HISS predicts that Ta$_3$Li$_2$ (I4/mmm) has a frequency of the lowest Γ-point optical mode (negative values denote imaginary frequencies) of 93.89 cm^-1.